Calculated properties

According to r2SCAN+rVV10, the reaction AlH* + F* + SiH4(g) → AlH2* + SiH3F(g) at a top Al atom (originally bonded to 3 F and 3 O) on F-terminated α-Al2O3(0001) (10.2 F/nm²) (on a reconstructed surface, cell area 1.37 nm²) (remark: not checked against measurements; a state may be metastable; the starting site has a lower form; the surface has many rebuilt forms, and lower ones may exist) has a reaction energy of the ligand's uptake of 1.75 eV. At the scalar-relativistic CCSD(T) level, an isolated neutral Ti–Ni atom pair (unrestricted formalism, lowest electronic state obtained) (remark: unlike r2SCAN's) shows a net number of unpaired spins (1.6 Å apart) of 0.00. At the r²SCAN level, an O atom (bonded to 1 In and 2 Ga; to 1 In, 2 Ga and 1 Zn without the defect; 3.65 Å from the defect) at an O vacancy (charge +2; the missing O was bonded to 1 In and 3 Zn; nearest metals Zn at 2.2 Å, In at 2.2 Å, Zn at 2.4 Å, Zn at 2.5 Å and Zn at 3.3 Å) in amorphous InGaZnO4 (remark: such values missed their lab check; a learned potential made the glass) shows a quadrupole coupling C_Q of ¹⁷O of 4.86 MHz and a field-gradient asymmetry η of 0.47. At the r2SCAN+rVV10 level, adsorbed Cl2 on bare Ru(0001) (coverage 0.99 per nm², reacted: split into 2 × Cl (on Ru), 1 Cl-Cl bond opened) shows a net Bader charge on the adsorbate's original atoms of -0.96 e and a work function change on adsorption of -0.11 eV. According to harmonic transition-state theory on RPBE//rev-vdW-DF2, the reaction SiH3N(CH3)2* → SiH2N(CH3)2* + H* on Si-terminated ZrSi2(021) (axes c < a < b) (remark: DFT didn't follow the whole path) has a log10 of the backward rate constant in s⁻¹ (300 °C, per site at unit coverages) of -0.2 and a log10 of the reaction probability per collision from the gas (300 °C) of -9.1. According to HSE06 on r2SCAN geometries, an H atom (neighbours Ga at 1.60 Å (which has 4 O), Zn at 1.77 Å (4 O); nearest O at 2.61 and 2.72 Å) at an O vacancy holding one H (charge -1; as H on metal; the missing O was bonded to 2 Ga and 1 Zn; nearest metals Ga at 1.7 Å, Zn at 1.8 Å, Ga at 2.5 Å, Zn at 3.1 Å and Zn at 3.3 Å) in amorphous GaZnO_x (Ga/Zn = 1/5) (remark: such values missed their lab check, which had only other elements; a learned potential made the glass; metals trap two of the electrons, and in HSE06 such forms are almost never as stable as charge +1) has a quadrupole coupling C_Q of ²H of 0.098 MHz and a field-gradient asymmetry η of 0.02. According to harmonic transition-state theory on rev-vdW-DF2, dissociation of adsorbed Si3H8 into adsorbed SiH3SiHSiH3 and an adsorbed H atom on Si-terminated IrSi(011) (axes b < a < c) (remark: this method missed its lab check on barriers; an adsorbate has partly split; it probably has a faster way to split; no saddle was found on the path) has a log10 of the backward rate constant in s⁻¹ (300 °C, per site at unit coverages) of -3.4. According to r2SCAN-D4//ωB97X-D3(BJ), the gas-phase ion-pair formation e⁻ + BMe2(PH3) → BMe(PH3)⁺ (rearranged) + CH3⁻ + e⁻ (remark: not checked against measurements; a structure keeps a stray imaginary mode) has a thermochemical threshold energy at 0 K of 9.72 eV. At the PBEsol level, Si-doped, O-deficient polar orthorhombic Pca2_1 Hf0.5Zr0.5O2 with Si on 3.12% of cation sites and uncompensated vacancies on 1.56% of O sites (zero stress, one Zr16Hf15SiO63 SQS supercell, coherent switching, oxygen moving across the cation planes, Pbcm pathway) (remark: the same calculation in r2SCAN+rVV10 missed its lab check; real films switch at far lower fields) shows an intrinsic coercive field from the path's steepest slope (forward) of 16.1 MV/cm and an intrinsic coercive field from the path's steepest slope (backward) of 15.1 MV/cm. At the LDA level, Gd/F co-doped ZrO2 (antipolar o-phase, Pbca, 3.12% Gd on cation sites, 1.56% F on anion sites) (σ = 0, single SQS configuration, Zr31GdO63F) (remark: not checked against measurements; 4f levels left out) shows a computed band gap (counting any defect levels) of 3.83 eV. At the rev-vdW-DF2 level, CH2NH adsorbed on Ni/Si-terminated NiSi(010) (axes b < a < c) shows a zero-point energy change on adsorption of 0.09 eV, a net Bader charge on the adsorbate of -1.27 e, a work function change on adsorption (one adsorbate per 1.16 nm²) of -0.50 eV and a highest harmonic wavenumber of the adsorbate of 3367 cm-1. According to r2SCAN on r2SCAN+rVV10 geometries, an unsupported 6-cation-layer (010) slab cleaved from ferroelectric o-Hf0.5Zr0.5O2 (Pca21) (polar axis: c, ordering: alternate Hf and Zr planes, adsorbate loading per face: 1 HCl per 27 Å²) (remark: not checked against measurements) has a surface energy (mean of both faces, relative to the crystal and free HCl at 0 K) of 0.74 J/m², an energy relative to the bulk monoclinic (P21/c) phase and free HCl at 0 K of 258.9 meV per cation, an energy of the crystal that it was cut from relative to the bulk monoclinic (P21/c) phase of 54.6 meV per cation and an energy change from the bare film (per HCl taken up, negative if favorable) of -2.026 eV. At the CCSD(T)//ωB97X-D3(BJ) level, the gas-phase dissociative electron attachment e⁻ + SiF(OMe)2 → SiF(OMe)⁻ + OCH3 (remark: not checked against measurements) shows a thermochemical threshold energy at 0 K of 2.88 eV. According to ωB97M-V/C-PCM//B3LYP-D4, the aqueous cleavage of the Ga-O bond of Ga(OH)2(H2O)-OZn(OH)(H2O)2 (a cluster model of an oxide of In, Ga, Zn or Sn, such as IGZO or ITO) by OH⁻ (3 additional explicit water molecules, 1 M etchant, hydrolysis) (remark: this method missed its lab check; includes the metal's uptake of water; the metal may hold too few waters; forms with a further bridge, which can be much lower, were left out) has a Gibbs energy of the reactant complex relative to the separated reactants (25 °C) of -44.8 kJ/mol, a Gibbs energy of the transition state relative to the separated reactants (Ga-O breaks, 25 °C) of -5.2 kJ/mol and a Gibbs energy of the product complex relative to the separated reactants (25 °C) of -37.7 kJ/mol. At the r2SCAN+rVV10 level, a 6-atom Ir cluster on bare AlN(10-10) (unreacted with the surface) (remark: this method missed its lab check; a larger cell may hold a lower, longer shape; the flat form isn't level) shows an energy of the heaped or upright form less the flat-lying form of 0.77 eV. According to PBEsol, polar orthorhombic (Pca21) Hf0.5Zr0.5O2 with Ga on 6.25% of the cation sites and compensating vacancies on 1.56% of the O sites (clamped to the polar phase's (001) plane at -2% biaxial strain, in its own lowest orientation, one quasi-random Hf15Zr15Ga2O63 cell) (remark: not checked against measurements) has a computed band gap (counting any defect levels) of 3.57 eV.